First-principles data

formula & space group & case & functional & theoretical E$_{gap}$ [eV] & lab value \\
\hline
orthorhombic Al$_6$Mn & - & strained +1.2% in shear between [001] and [100] & DFT-PBEsol & 0.00 & unstrained Al6Mn (Cmcm): band gap 0 eV (metallic, no gap) \\
ordered Sn$_{0.25}$Ge$_{0.625}$Si$_{0.125}$ & #25 & - & DFT-HSE06 & 0.34 & - \\